First-principles data

free-standing (101) slab of tetragonal (P42/nmc) Hf₀.₅Zr₀.₅O₂ with 5 cation layers, indexed on a 3.6 × 3.6 × 5.2 Å cell, Hf and Zr in alternate planes, with 1 HF taken up on each face per 45 Å² cell by r2SCAN+rVV10 (remark: not checked against measurements; sensitive to the arrangement of H) => mean bond length of F bound to 1 cation (at the face with the lower vacuum level) 1.95 Å, mean Bader charge of F bound to 1 cation (at the face with the lower vacuum level) -0.72 e, mean d(M–O_3c) on the lower-E_vac face 2.15 Å, mean Bader (AIM) charge per O atom bonded to 3 cations at the face whose vacuum level lies lower -1.33 e, mean d(M–O_4c) on the lower-E_vac face 2.18 Å, mean Bader (AIM) charge per O atom bonded to 4 cations at the face whose vacuum level lies lower -1.33 e
free-standing (1̄11) slab of monoclinic (P21/c) ZrO₂ with 5 cation layers, with 2 × (O replaced by 2 F) on each face per 44 Å² cell by r2SCAN+rVV10 (remark: not checked against measurements) => mean bond length of F bound to 1 cation (at the face with the higher vacuum level) 1.90 Å, mean Bader charge of F bound to 1 cation (at the face with the higher vacuum level) -0.67 e, average bond length d_avg of F coordinated to 2 metal atoms at the surface with higher E_vac 2.12 Å, average Bader charge of 2-fold cation-coordinated fluorine at the higher-vacuum-level surface -0.74 e, average bond length d_avg of F coordinated to 3 metal atoms at the surface with higher E_vac 2.25 Å, average Bader charge of 3-fold cation-coordinated fluorine at the higher-vacuum-level surface -0.79 e